DFT results

1. V₃ZnO₈ in Iba2, orthorhombic: r²SCAN calculated density 3.90 g/cc, E_compound − E_competing phases 5 meV per atom, E_coh per atom 5.59 eV/atom
2. SnPd₂Ca₂ in C2/c, monoclinic: r²SCAN calculated density 5.99 g/cc, E_coh per atom 3.94 eV/atom, DOS at E_F 0.63 per eV per atom
3. Zn₂Fe in I4/mmm, tetragonal: r²SCAN calculated density 7.92 g/cc, E_compound − E_competing phases 12 meV per atom, E_coh per atom 2.54 eV/atom, DOS at E_F 0.38 per eV per atom
4. InK₃P₂ in Ibam, orthorhombic: r²SCAN calculated density 2.58 g/cc, E_compound − E_competing phases -23 meV per atom, E_coh per atom 2.49 eV/atom [experiment: density 2.58 g/cm³ (orthorhombic, X-ray density)]
5. AlGaZnS₄ in I4̄, tetragonal: r²SCAN calculated density 3.29 g/cc, E_compound − E_competing phases 3 meV per atom, E_coh per atom 3.86 eV/atom
6. Ag2GeSeS2 in Imm2: r2SCAN+rVV10 calculated density 5.16 g/cc, E_compound − E_competing phases 26 meV per atom, E_coh per atom 3.46 eV/atom
7. Bi₂AgPt in P3̄m1, trigonal: r²SCAN calculated density 12.16 g/cc, E_compound − E_competing phases 59 meV per atom, DOS at E_F 0.34 per eV per atom
8. AlGaN₂ in Pna2₁, orthorhombic: r²SCAN calculated density 4.76 g/cc, E_compound − E_competing phases 2 meV per atom, E_coh per atom 5.14 eV/atom